First-principles data

We ran GGA-PBEsol on RhSnPb (Cmce) (m/n superlattice, m = 1, n = 1) and found that its volume is 21.5 Å³ per atom.
We ran MACE-MPA-0 (machine-learned potential) on WPt₂Pd₂ (C2/m) and found that its volume is 15.3 Å³ per atom.
When Sb3S2 (R-3m) is calculated with r²SCAN, the volume is 26.3 Å³ per atom.
When MgZrCo₂Ni₂ (P-4m2) (m/n superlattice, m = 2, n = 2) is calculated with GGA-PBEsol, the volume is 12.8 Å³ per atom.
We ran SevenNet-0 (machine-learned potential) on ScInAl₂Sb₄ (P3m1) (m/n superlattice, m = 1, n = 1) and found that its volume is 29.5 Å³ per atom.
We ran PET-OMat-S (machine-learned potential) on HfNiGe (P-6m2) and found that its volume is 15.5 Å³ per atom.
When Ti₄CO₂N (P4/mmm) (m/n superlattice, m = 1, n = 1) is calculated with r²SCAN, the volume is 9.8 Å³ per atom.
When Rh₂CoPt₃ (Cmmm) is calculated with GGA-PBEsol, the volume is 13.9 Å³ per atom.
When Hf₂GaC (R3m) is calculated with PET-OMat-S (machine-learned potential), the volume is 16.5 Å³ per atom.
When Pd6AlIn (R-3m) (2 + 2 superlattice) is calculated with PET-OMat-S (machine-learned potential), the volume is 15.7 Å³ per atom.
When RbKCu2C4 (P-4m2) (1 + 1 superlattice) is calculated with r²SCAN, the volume is 23.6 Å³ per atom.
We ran r²SCAN on CsRbAg₂Cd₂Se₄ (P-4m2) (m/n superlattice, m = 2, n = 2) and found that its volume is 28.5 Å³ per atom.
We ran GGA-PBEsol on SmSc₂Pd₃ (P4/mmm) and found that its volume is 18.9 Å³ per atom.
When Hf₆SnGeN₂ (Amm2) (m/n superlattice, m = 1, n = 1) is calculated with PET-OMat-S (machine-learned potential), the volume is 17.0 Å³ per atom.
We ran r²SCAN on CsBaSb (P6₃/mmc) and found that its volume is 42.5 Å³ per atom.
We ran r²SCAN on AgCuAuInBi2 (Pmm2) (1 + 1 superlattice) and found that its volume is 23.8 Å³ per atom.